Within r²SCAN, a hydroxyl's O at interstitial H (charge +1) in amorphous InGaZnO4 of low density (5.24 g/cm³) (remark: such values missed their lab check; a learned potential made the glass; some sites aren't minima in HSE06; some sites include a lasting rearrangement of the glass) is found to have a ¹⁷O C_Q magnitude (mean of the 5 sites with 1 In and 1 Ga neighbors) of 6.60 MHz and a mean abs(C_Q) of ¹⁷O over 3 sites coordinated by 3 Zn of 5.72 MHz. Si3H8 adsorbed on the Ni/Si-terminated (111) surface of NiSi precovered with 1.9 dmap per nm² (1.54 nm² cell, dmap: 1-dimethylamino-2-propoxide) was studied in rev-vdW-DF2 (remark: this method missed its lab check on clean surfaces; an adsorbed state may be short-lived; it may split as it lands; the layer has a lower arrangement that the search missed), where its adsorption energy (negative values indicate binding) equals -0.62 eV. Within r2SCAN+rVV10, TiCl4/Ag(111), clean surface (adsorbed as the whole molecule, 0.87 per square nanometre) (remark: this method missed its lab check) is found to have an E_ads (negative for stable adsorption) of -0.89 eV. one H2 molecule on free-standing monolayer 1H-MoS2 with a vacancy of one Mo and three of its S neighbours (cut from the upper face) (chemisorbed) was studied in r2SCAN+rVV10 (remark: the defect has reconstructed, with an atom moved to another site; one such state, which may not be the lowest), where its maximum displacement of the membrane atoms equals 0.19 angstrom and its total spin moment Ms equals 0.00 μ_B. Within r²SCAN, an O atom (bonded to 2 Ga and 1 Zn; 2.88 Å from the defect) at an O vacancy holding one H (charge +1; as H on metal; the missing O was bonded to 1 Ga and 3 Zn; nearest metals Zn at 1.6 Å, Ga at 2.3 Å, Zn at 2.5 Å, Ga at 3.0 Å and Zn at 3.2 Å) in amorphous 1:3:6 indium-gallium-zinc oxide (remark: not checked against measurements; a learned potential made the glass; without the cell's charged background, about 0.2 eV higher per unit of positive charge; with the core hole its sign may differ) is found to have an initial-state oxygen 1s core-electron binding energy minus its mean value in the film without defects of -0.17 eV and an O 1s BE shift (initial state only, same atom, defective minus pristine) of -0.09 eV. Within GGA-PBEsol, Ag at the Σ17 (530)[001] symmetric tilt grain boundary in bcc Mo (1.15 solute atoms per nm²) (remark: the same calculation in r2SCAN missed its lab check) is found to have a minimum segregation energy over all sites, relative to the most stable bulk Mo site (negative if bound) of -0.83 eV. cleavage of one Al–CH3CH(CH2)CH3 bond in adsorbed Al(CH3CH(CH2)CH3)3 to give Al(CH3CH(CH2)CH3)2* + CH3CH(CH2)CH3* on the mixed-terminated (Al/Sc) Al3Sc(111) slab precovered by 5.4 I atoms per nm² (2.03 nm² surface supercell) was studied in harmonic transition-state theory on r2SCAN+rVV10//rev-vdW-DF2 (remark: the same calculation in rev-vdW-DF2 missed its lab check on clean surfaces' barriers; the saddle has no imaginary mode on a rigid slab; any barrier to entering the layer is left out; may be too fast, as any rise to the separated fragments isn't counted), where its log10(reaction probability per collision from the gas) at 300 °C, site blocking by the layer ignored equals -8.2. Indium-site bismuth in indium phosphide (InP) (minimum-energy configuration at every charge state) was studied in HSE, where its change in defect formation energy at -1.5% volumetric strain under hydrostatic deformation, charge state +2, Fermi level at the VBM equals 78 meV, its change in defect formation energy at +1.5% volumetric strain under hydrostatic deformation, charge state +2, Fermi level at the VBM equals -75 meV, its formation enthalpy change of the defect in charge state +2 with -2% equibiaxial strain in the (001) plane, Fermi energy at the valence-band edge equals 240 meV, its formation enthalpy change of the defect in charge state +2 with +2% equibiaxial strain in the (001) plane, Fermi energy at the valence-band edge equals 156 meV, its formation energy relative to the unstrained crystal at -1% strain under [110] uniaxial stress, charge +2, Fermi energy at the valence band edge equals 126 meV and its formation energy relative to the unstrained crystal at +1% strain under [110] uniaxial stress, charge +2, Fermi energy at the valence band edge equals 41 meV.